Si(100)-(2×1)-H phase with all dimers doubly occupied as H–Si–Si–H, band of the Si-C stretch of CH bonded to two C and Si (mixed with the motion of the slab's own bonds; one mode per cell) at the reacting site after the step Si-H* + CoCp2 → Si-C5H5* + CoH(C5H5), 1.2 nm² surface cell by r2SCAN+rVV10 (remark: the product may have lower forms; less sure, as it couples to atoms that were held) => harmonic frequency ω 458 cm^-1, harmonic frequency with H replaced by D 429 cm^-1
amorphous SiO2 with 4.1 OH/nm², band of the Si-O stretch of OH bonded to Si (mixed with the motion of the slab's own bonds; one mode per cell) at the reacting site after the step O-H* + O-Hf(NEtMe)3* → (O)2Hf(NEtMe)2* + HNEtMe (earlier: Hf(NEtMe)4 binds at O-H and loses NEtMe as HNEtMe), 1.5 nm² surface cell by rev-vdW-DF2 (remark: such values missed their lab check in r2SCAN+rVV10; one small patch, and a learned potential made the glass; the product may have lower forms; less sure, as it couples to atoms that were held) => harmonic frequency ω 885 cm^-1
hydroxylated monoclinic HfO2(001), with 7.6 bridging OH per nm², band of the antisymmetric Hf-O stretch of O bonded to three Hf (the highest in wavenumber of 3 such; one mode per cell) at the reacting site before the step O-H* + (O)2HfCl2* → (O)3HfCl* + HCl (earlier: HfCl4 binds at O-H and loses Cl as HCl, then the grafted group loses Cl as HCl to another O-H; one surface proton had also moved), 1.1 nm² cell by PBEsol (remark: such values missed their lab check in r2SCAN+rVV10) => harmonic frequency ω 730 cm^-1
hydroxylated h-La2O3(0001) slab carrying 10.0 OH groups per nm², band of the O-H stretch of weakly hydrogen-bonded OH bonded to three La (the lower in wavenumber of 2 such; one mode per cell) at the reacting site after the step O-HfCl3* + H2O → O-HfCl2(OH)* + HCl (earlier: HfCl4 binds at O-H and loses Cl as HCl), 1.2 nm² surface cell by rev-vdW-DF2 (remark: such values missed their lab check in r2SCAN+rVV10; one of several forms of this termination; the product may have lower forms) => harmonic frequency ω 3508 cm^-1
amorphous InGaZnO4 with 6.9 OH/nm², band of the bend of OH bonded to Ga and In (the highest in wavenumber of 3 such; one mode per cell) at the reacting site before the step O-H* + O-AlMe2* → (O)2AlMe* + CH4 (earlier: AlMe3 monomer binds at O-H and loses Me as CH4), 1.2 nm² surface cell by r2SCAN+rVV10 (remark: such values missed their lab check in r2SCAN+rVV10; one small patch, and a learned potential made the glass; noisy force constants) => harmonic frequency ω 1030 cm^-1, harmonic frequency with H replaced by D 763 cm^-1
wurtzite AlN (space group P63mc), Zr on Al's site next to interstitial H, charge 0, Cs symmetry, local vibrational mode: the highest of 3, mainly a stretch of Zr-H by PBEsol at r2SCAN's lattice => harmonic frequency ω 1791 cm^-1
4H-carborundum (space group P63mc, #186), phosphorus on the silicon site neighboring an oxygen interstitial defect, 4H polytype, charge -1, Cs symmetry, local vibrational mode: the 2nd highest of 5, mostly of atoms other than the defect's O and P, in a phonon gap by r2SCAN (remark: its lab check passed, but had no case like this) => harmonic frequency ω 681 cm^-1, ω_harm (¹⁶O→¹⁸O at defect O) 679 cm^-1, harmonic vibrational wavenumber with one nearby C isotopically labelled (¹³C for ¹²C) 674 cm^-1
hydroxylated α-Al2O3(0001) surface with 15.3 bridging OH groups per nm², band of the umbrella of CH3 bonded to Si (2 modes per cell) at the reacting site before the step O-H* + O-SiMe2(NMe2)* → (O)2SiMe2* + HNMe2 (earlier: SiMe2(NMe2)2 binds at O-H and loses NMe2 as HNMe2), 1.4 nm² surface cell by PBEsol (remark: such values missed their lab check in r2SCAN+rVV10) => harmonic freq. (intensity-weighted avg.) 1187 cm^-1